ωB97X-D3(BJ) gives the saddle point for the gas-phase GeH4 + SiHCl3 → GeH3SiCl3 + H2 silylation reaction (singlet reaction channel) an imag. freq. (abs. value) of 1361 cm⁻¹, a length of the additional H-Si bond between the two reactants of 1.57 angstrom, a Mayer bond order (MBO) of the additional H–Si bond linking the reactants of 0.45 and a q_Hirshfeld (first reactant fragment) of 0.13 e.
RPBE ΔSCF on r2SCAN+rVV10 geometries gives an F atom (bonded to S; F-S 1.57 Å; one of 2 alike) of intact adsorbed SF4 on Ir(111) slab with a p(2×2) array of O adatoms in threefold fcc positions (¼ monolayer) (coverage = 0.98/nm2) (remark: its lab check passed, but had no case like this; at best metastable, as a reacted form is lower) a F 1s core-level binding energy relative to E_F (calibrated against one experimental peak) of 686.08 eV.
harmonic transition-state theory on RPBE//rev-vdW-DF2 gives dissociation of adsorbed SiH2I2 into SiHI2* and H* on Si-terminated CoSi2(111) bearing 3.4 acetylacetonate per nm² (1.49 nm² cell, acac: acetylacetonate) (remark: the surface itself rearranges; the layer rearranges into a lower form than its reference; the layer has a lower arrangement that the search missed; counts from the reactant's rearranged layer; the top may be too high, as its layer is in a higher form than the reactant's; the reactant is unbound in this method, so this means little) a log₁₀ of the forward rate constant k_f (s⁻¹) at 200 °C of -10.6, a log₁₀ of the forward rate constant k_f (s⁻¹) at 300 °C of -6.6 and a log₁₀ of the forward rate constant k_f (s⁻¹) at 400 °C of -3.8.
r²SCAN gives a Ga atom (bonded to 4 O; 3.31 Å from the defect) at an O vacancy (charge +2; the missing O was bonded to 3 Zn; nearest metals Zn at 2.1 Å, Zn at 2.7 Å, Zn at 2.7 Å, Ga at 3.2 Å and Zn at 3.3 Å) in amorphous Ga-Zn oxide (Ga:Zn = 1:2) (remark: such values missed their lab check; a learned potential made the glass; includes a lasting rearrangement of the glass) a C_Q(⁷¹Ga) of 19.8 MHz and a η_Q of 0.46.
LAK on r2SCAN geometries gives a Zn atom (with a share of the trapped electrons; neighbours O at 1.95 and 2.13 Å; H at 1.64 Å; nearest metal Zn at 2.40 Å; 1.6 Å from the defect) at an O vacancy holding one H (charge -1; as H on metal; the missing O was bonded to 1 Ga and 3 Zn; nearest metals Zn at 1.6 Å, Zn at 2.2 Å, Zn at 2.2 Å, Ga at 2.3 Å and Zn at 3.3 Å) in amorphous Ga-Zn oxide (Ga:Zn = 1:5) (remark: such values missed their lab check; a learned potential made the glass; it may ionize in a larger cell; metals trap two of the electrons, and in HSE06 such forms are almost never as stable as charge +1) an electric quadrupole interaction constant C_Q(⁶⁷Zn) of 24.5 MHz and a η_Q of 0.49.
PBEsol predicts that molybdenum substituted for aluminum at the coincidence-site-lattice (CSL) interface of Al3Sc(111) and Ru(0001) (one impurity atom per 0.87 nm², near-coincidence match of 3:13 surface cells, in-plane rotation 16.1°, misfit accommodated by straining the ruthenium 2.7% and 2.7%) (remark: not checked against measurements; an idealized interface, with no sites tried inside the Ru) has a solute binding energy at the most stable site relative to a substitutional site in bulk Al3Sc, negative if bound of -0.15 eV.
PBEsol ΔSCF on r2SCAN+rVV10 geometries gives a C atom (bonded to H and 2 C) of intact adsorbed hexafluoroacetylacetone (enol) on fluorinated monoclinic HfO2(001), with 7.6 bridging F per nm² (coverage 0.95 per nm²) (remark: not checked against measurements; one of several forms of this termination; the surface is metastable, as it has a lower form; at best metastable, as a reacted form is lower) a C 1s core-level shift (CLS) referenced to C bonded to H and 2 C atoms in gas-phase hexafluoroacetylacetone (Hhfac) of -1.73 eV.
transition-state theory on rev-vdW-DF2//r2SCAN+rVV10 predicts that the etch step *OH + *OH → *O + H2O(g) (H2O forming from OH and a neighbouring OH; once the site has reacted with 2 HF) on bare α-Al2O3(1-102) (1.22 nm² cell) (remark: not checked against measurements; the initial surface may have a lower form; the products lie above the transition state) has a base-10 logarithm of the rate constant k (s⁻¹) for crossing the activation barrier at 25 °C of -11.0, a base-10 logarithm of the rate constant k (s⁻¹) for crossing the activation barrier at 250 °C of -0.4 and a base-10 logarithm of the rate constant k (s⁻¹) for crossing the activation barrier at 600 °C of 5.3.
r2SCAN-D4/SMD//B3LYP-D4 gives the wet-etch step in which aqueous F⁻ breaks the Ge-O bond of the GeO2 cluster model Ge(OH)3-OGe(OH)3 (no added explicit water, 1 mol L⁻¹ etchant, associative reaction path) (remark: this method missed its lab check; the vibrations don't confirm a saddle; with so few waters the separated reactants lie too high, so the etchant seems too reactive) a Gibbs free energy change ΔG on going from the separated reactants to the second TS (Ge–O scission) at 25 °C of -32.4 kJ mol⁻¹.
HSE06 predicts that a Si atom (bonded to 1 H at 1.48 Å and 3 O at 1.62 to 1.63 Å; 2.6 Å from the defect's centre; 2.3 Å into the amorphous SiO2 from the interface at the Ga face (0001) of GaN) at an O vacancy (charge +2; 2.5 Å into the amorphous SiO2 from the interface at the Ga face (0001) of GaN) in a stack of SiO2/GaN structure with polar interfaces (remark: one small model of the interface; a bond of the stack has broken; this charge may be bound only by the small cell) has a ground-state IAO charge of Si of 1.56 e.
ωB97M-V//ωB97X-D3(BJ) gives the gas-phase dissociation ScCp2Br⁺ → ScCp2⁺ + Br (remark: not checked against measurements) a dissociation energy at 0 K of 1.37 eV.
DD-r2SCAN predicts that Sb at the In position (SbIn) in zincblende indium phosphide (minimum-energy configuration at every charge state) has a (1+/0) CTL above the VBM of 1.19 eV, a pressure derivative of the (+1/0) level position above the valence-band maximum of 23 meV/GPa and a pressure derivative of the (+1/0) level depth below the conduction-band minimum of 64 meV/GPa.
HISS predicts that Pd at the Zr position (PdZr) in monoclinic zirconium dioxide (net spin moment: 1 μB for charge +1, 0 μB for charge 0) (remark: the same atoms are lower as another defect; such values missed their lab check) has an emission linewidth at 0 K for electron capture by the +1 charge state of 0.52 eV.
HSE06 on r2SCAN+rVV10 geometries predicts that Hf0.75Zr0.25O2 in the tetragonal P42/nmc structure with Ba replacing 6.25% of the cations, charge-balanced by vacancies on 3.12% of the O sites (no applied stress, one SQS realization with cell contents Hf23Zr7Ba2O62) (remark: the same calculation in r2SCAN+rVV10 missed its lab check; the tetragonal cell is distorted, and is tetragonal only on average) has a relative energy with respect to the ferroelectric Pca2_1 phase of -5.5 meV per formula unit.
TASK gives Cu on Si's site near the interface of SiO2 on Si(001) (3.6 Å into the Si from interface 1) (remark: one site in one model; one charge is only metastable) a (+1/0) charge transition level above the Si VBM of -0.27 eV and a (-1/-2) charge transition level above the Si VBM of 1.08 eV.
PBEsol on r2SCAN geometries gives an O vacancy (4.4 Å into the monoclinic HfO2(010) from the electrode's outer plane; nearest its centre are Hf at 2.1 Å, Hf at 2.1 Å and Hf at 2.1 Å) in a stack of metal-insulator-metal stack of monoclinic (010) HfO2 with (001) TiN electrodes (remark: atoms' shifts narrowly missed their lab check; one small model of the interface; the stack has a lower, rebuilt form) a defect-induced O 1s BE shift in the initial-state approximation (one atom, 3.7 Å from the defect center) of 0.01 eV, a defect-induced Hf 4f BE shift in the initial-state approximation (one atom, 3.8 Å from the defect center) of -0.02 eV and a defect-induced O 1s BE shift in the initial-state approximation (one atom, 3.8 Å from the defect center) of -0.05 eV.
r²SCAN predicts that Nb diffusing by the vacancy mechanism in Al1 Sc1 (Pm-3m, #221) (at an Al lattice site with a paired Al vacancy, rich limits bounded by the pure elements or by spontaneously forming vacancies, no competing compounds included) (remark: this method missed its lab check; the whole cell distorts, so it may depend on the cell's size; an upper bound; diffusion in real samples may be far faster) has an activation energy of diffusion with equilibrium vacancies, Sc-rich of 3.53 eV and an activation energy of diffusion with equilibrium vacancies, Al-rich of 4.52 eV.
optB88-vdW//rev-vdW-DF2 predicts that the reaction Cu(acac)2* → Cu(CH3C(O)CHC(CH2)O)(acac)* + H* on Al-terminated θ-CuAl2(001) precovered with 16.4 H per nm² (1.83 nm² cell, acac: acetylacetonate) (remark: the same calculation in rev-vdW-DF2 missed its lab check on clean surfaces' barriers; the surface itself rearranges; the layer rearranges into a higher form than its reference, and a lower one may exist; the barrier may be too high, as the path starts above the reactants' lowest state; may include a further rebuilding of the surface) has an activation barrier relative to the adsorbed reactant of 1.76 eV.
LAK on r2SCAN geometries predicts that Al_Mg-doped MgZnO2 (Pmc2_1, 3.12% of Mg sites, 6.6×10^20 cm^-3) (atomically ordered alloy, neutral dopants on a regular lattice, r2SCAN cell of the dopant-free crystal, SOC off) (remark: the same calculation in HSE06 missed its lab check) has a calculated change in the gap between the host-like VBM and CBM on doping of -0.036 eV.
RPBE//rev-vdW-DF2 predicts that the reaction Mo(PF3)* → Mo* + PF3* on Mo/N-terminated β-Mo2N(001) (remark: this method puts whole depositions too far uphill) has a reaction energy for separately adsorbed reactants and products of 0.28 eV.
r²SCAN gives an O atom (bonded to 1 In, 1 Ga and 2 Zn; 2.81 Å from the defect) at an O vacancy (charge 0; the missing O was bonded to 1 Ga and 2 Zn; nearest metals Ga at 1.5 Å, Zn at 1.7 Å, Zn at 2.2 Å, Zn at 3.1 Å and Zn at 3.2 Å) in amorphous oxide with a metal composition of In:Ga:Zn = 1:1:4 (remark: such values missed their lab check; a learned potential made the glass; the sign means little, as η is near 1) an oxygen-17 quadrupolar coupling C_Q of -2.77 MHz and a η_Q of 0.91.
r²SCAN predicts that the Zn-decorated (11-21)[1-100] symmetric tilt grain boundary in hcp Ru (substitutional solute on the Ru site, 4.77 atoms nm⁻²) (remark: the solute changed the boundary's structure) has a nearest-neighbor Zn-Ru distance (shortest) of 2.47 angstrom, a net atomic charge of the Zn solute from Bader analysis of 0.33 e and an expansion normal to the boundary relative to the clean boundary of -0.04 angstrom.
HSE06 on r2SCAN geometries gives an O atom (bonded to 1 In and 2 Ga at 1.83 to 2.18 Å) (the lower in coupling of 2 such) in amorphous In-Ga oxide (In:Ga = 1:5) (defect-free, quenched sample 6) (remark: such values missed their lab check; a learned potential made the glass) an oxygen-17 quadrupolar coupling C_Q of 5.37 MHz.
ωB97M-V/C-PCM//B3LYP-D4 predicts that the aqueous cleavage of the Si-Si bond of SiH2F-SiH3 (a cluster model of silicon) by HF2⁻ with NH4⁺ (3 further explicit waters, etchant at 1 mol/L, its parts already together, an alternative to the lowest path found, associative path) (remark: this method missed its lab check) has a ΔG‡(25 °C, largest rise from reactants or any earlier minimum) of 81.8 kJ mol⁻¹.